Crystal; System; Method; Remark; Result
atomic H adsorbed on Si-terminated C54-TiSi2(111) precovered with 3.7 N(CH3)2 per nm²; supercell area of 1.36 nm²; rev-vdW-DF2; -; "minimum adsorbate–surface H–Si distance 1.60 Å; minimum adsorbate–surface H–Ti distance 1.91 Å"
H/TiSi(210) (adatom, Si-terminated surface, b < c < a); -; rev-vdW-DF2; -; "minimum adsorbate–surface H–Si distance 1.77 Å; minimum adsorbate–surface H–Ti distance 1.94 Å"
atomic H adsorbed on Si-terminated CoSi2(111) precovered with 13.5 Si per nm²; 1.12 nm² cell; rev-vdW-DF2; -; minimum adsorbate–surface H–Si distance 1.50 Å
atomic hydrogen on the silicon-terminated (112) face of tetragonal MoSi2 precovered with oxygen at 7.3 atoms/nm²; supercell area of 1.24 nm²; rev-vdW-DF2; "the surface itself rearranges; the layer rearranges into a lower form than its reference; the layer has a lower arrangement that the search missed; may include a further rebuilding of the surface"; minimum adsorbate–surface H–Si distance 1.52 Å
atomic H adsorbed on Si(111), with one OH on each top Si atom; coverage 0.87 per nm²; r2SCAN+rVV10; "an idealized termination; a bond of the surface opens"; shortest H-Si bond length between adsorbate and surface 1.49 Å
H* on Si-precovered, Ni/Si-terminated NiSi(111) (13.0 Si*/nm²); supercell area of 1.54 nm²; rev-vdW-DF2; the search may have missed a lower arrangement of the layer; minimum adsorbate–surface H–Si distance 1.50 Å
H* on Si-precovered, Co/Si-terminated CoSi(100) (12.8 Si*/nm²); supercell area of 1.17 nm²; rev-vdW-DF2; the surface itself rearranges; minimum adsorbate–surface H–Si distance 1.51 Å
atomic H adsorbed on Si0.5Ge0.5(100)-(2×1), with one H on each dimer atom; coverage 0.82 per nm²; r2SCAN+rVV10; "one random arrangement of the alloy; a bond of the surface opens"; shortest H-Si bond length between adsorbate and surface 1.49 Å